Simulation summary

With rev-vdW-DF2, we obtain for adsorbed GeBr₄ on bare Cu(111) (coverage 1.14 per nm², reacted: split into GeBr2 (on Cu) and 2 × Br (on Cu), 2 Br-Ge bonds opened) a shortest bond from adsorbate Ge to surface Cu of 2.43 Å.